First-principles data

## gas-phase ligand-exchange reaction NbI₅ + AlH₃ → NbHI₄ + AlH₂I
ωB97X-D3(BJ) results
Nb-H distance (new bond in the first product): 1.69 Å
Nb-H Mayer bond order (new bond in the first product): 0.92
Hirshfeld charge on the Nb in the first product: 0.45 e
Al-I distance (new bond in the second product): 2.45 Å
Al-I Mayer bond order (new bond in the second product): 1.20
Hirshfeld charge on the Al in the second product: 0.46 e